TaNiRuPd (Pmmm) was studied in r2SCAN, where its average interband ε₂ between 800 and 2500 nm equals 33.
Ba2Ag4SnBi3 (P-4m2) was studied in r2SCAN+rVV10, where its average interband ε₂ between 800 and 2500 nm equals 18.
Within r2SCAN, Sc4MgPd3 (P4/mmm) is found to have an average interband ε₂ between 800 and 2500 nm of 27.
CoNi2Rh (I4/mmm) was studied in r2SCAN, where its average interband ε₂ between 800 and 2500 nm equals 41.
Sc4GaAlN2 (P-6m2) was studied in r2SCAN, where its average interband ε₂ between 800 and 2500 nm equals 19.
Within r2SCAN, Ag6In (R-3) is found to have an average interband ε₂ between 800 and 2500 nm of 28.
TiRhIr4 (Cmmm) was studied in r2SCAN, where its average interband ε₂ between 800 and 2500 nm equals 68.
Within r2SCAN, Sc3HfGeSi7 (Pmm2) is found to have an average interband ε₂ between 800 and 2500 nm of 30.